At the PBE+D3(BJ) level, a Ta substitutional on Zr (site 2 of 2) in ZrSnSSe3 [Cm, #8] (1 out of 6) shows an a-axis length of 13.73 angstrom, a b-axis lattice constant of 3.731 angstrom, a c of 13.08 angstrom, an average distance from the dopant site to its 6 nearest neighbors of 2.560 angstrom and a relative change in volume per atom of -1.184 %. At the DFT (PBE) level, an Ag substitutional on Mg (site 1 of 2) in MgZnTe2 [Cm, #8] (doped with 25% silver) shows an a-axis length of 14.91 angstrom, a b-axis lattice constant of 4.426 angstrom, a c of 7.771 angstrom, an average distance from the dopant site to its 4 nearest neighbors of 2.788 angstrom and a relative change in volume per atom of -1.002 %. At the DFT (PBE) level, the (10-10) Ag2F surface [P-3m1, #164] (film thickness 5.0 Å) (remark: doubtful: it includes the strain energy of another functional's geometry) shows a surface energy of 0.43 J m⁻². At the DFT (PBE) level, Fe3Ni5B4 [Pm, #6] shows a mean Ni–neighbor distance (15 nearest neighbors) of 2.483 angstrom and a mean Fe–neighbor distance (15 nearest neighbors) of 2.484 angstrom.